Calculated properties

Within BLYP, Pb2TiSnO6 (P4/mmm, No. 123) is found to have an orientationally averaged effective hole mass (harmonic average) of 0.510 m_0.

Within PBEsol, CaBPF10 (P-62m, No. 189) (remark: doubtful) is found to have an orientationally averaged effective hole mass (harmonic average) of 3.728 m_0.

Within r2SCAN, LaScAl2O6 (I-42m, No. 121) is found to have an orientationally averaged effective hole mass (harmonic average) of 1.073 m_0.

Y2HfGeO7 (Cm, No. 8) (at p = 5 GPa) was studied in r2SCAN (remark: doubtful), where its orientationally averaged effective hole mass (harmonic average) equals 8.710 m_0.

Within r2SCAN, KLaTiO4 (P4/nmm, No. 129) (ε_biax = +0.8% in the (001) plane) (remark: doubtful) is found to have an orientationally averaged effective hole mass (harmonic average) of 5.663 m_0.

CdZn4Se5 (I-4m2, No. 119) (ε_biax = -3% in the (100) plane) was studied in PBE+D3, where its orientationally averaged effective hole mass (harmonic average) equals 0.234 m_0, its E_strained − E_unstrained equals 14.70 meV/atom and its average in-plane stress (tensile positive) equals -3.262 GPa.

A sheet of WSSe (+1.6% biaxial strain in its plane) was studied in PW91, where its orientationally averaged effective hole mass (harmonic average) equals 2.275 m_0.

Bi2Sb2Se3STe2 (R3m) was studied in LDA, where its orientationally averaged effective hole mass (harmonic average) equals 0.112 m_0 and its total-energy difference E − E(ordered Pm) equals -0.990 meV/atom.

AgCu5I6 (Pm, No. 6) (uniaxial [010] strain of +0.75%) was studied in PBE+D3+SOC, where its orientationally averaged effective hole mass (harmonic average) equals 0.392 m_0.

Within PBE, matlockite (PbFCl) (at p = 2 GPa) (remark: doubtful) is found to have an orientationally averaged effective hole mass (harmonic average) of 0.900 m_0.

Within LDA+U, AgSbTi2O6 (R3, No. 146) (remark: doubtful: it relaxed to a cell whose proportions differ from the given one's by over 8%) is found to have an orientationally averaged effective hole mass (harmonic average) of 2.629 m_0.

Within r2SCAN, PbMgS2 (P3m1, No. 156) is found to have an orientationally averaged effective hole mass (harmonic average) of 0.647 m_0.

Within r2SCAN, PbCd3Se4 (R3m, No. 160) is found to have an orientationally averaged effective hole mass (harmonic average) of 0.795 m_0.

HfTi3O8 (C222, No. 21) (uniaxial [100] strain of +2.25%) was studied in GFN1-xTB (tight binding) (remark: doubtful), where its orientationally averaged effective hole mass (harmonic average) equals 1.418 m_0.

Within PBE, Ba3AsPO8 (R3m, No. 160) (+4.5% strain along the [0001] axis, no transverse cell relaxation) (remark: doubtful) is found to have an orientationally averaged effective hole mass (harmonic average) of 3.170 m_0.

Within r2SCAN, Cs2CdSeSO6 (R3m, No. 160) (at p = 1.5 GPa) (remark: doubtful) is found to have an orientationally averaged effective hole mass (harmonic average) of 6.872 m_0.